DFT results

compound  space group  theory  result
TaGa3  Imm2  r²SCAN  average Bader charge of Ta 0.68 e; average Bader charge of Ga -0.23 e
Mg3Ni2Sn2  R-3m  r²SCAN  ε_1 at 633 nm 0.28; imaginary part of the dielectric function at 633 nm 21
ScTi2Ir2  Cmcm  r²SCAN  volume 16.0 Å³/atom
LaRuAsF  P4/nmm  r²SCAN  bulk modulus K 117 GPa
MnCo5Ge3  P6_3/mcm  r²SCAN  resistivity × MFP, worst axis 45.0 ×10⁻¹⁶ Ω m²; spin polarization of the current 50 %
Sr2Pb2HoCu3O8  P2_1/c  r2SCAN+U  copper 3d occupation number per atom 9.4; centre of gravity of the occupied Cu 3d states with respect to the top of the valence band -3.38 eV; oxygen 2p occupation number per atom 5.1; centre of gravity of the occupied O 2p states with respect to the top of the valence band -2.81 eV
Fr2K5O2Br3  I4/mmm  r2SCAN + spin-orbit coupling  valence-band spin-splitting energy 0.00 meV; valence-band spin-splitting coefficient α 0.00 eV Å; spin-orbit-induced spin splitting in the conduction band 0.00 meV; SOC-induced spin-splitting parameter α (conduction band) 0.00 eV Å
Cs2Cd2SnTe4  C2/m  r2SCAN+rVV10  electron effective mass m* 0.40 mₑ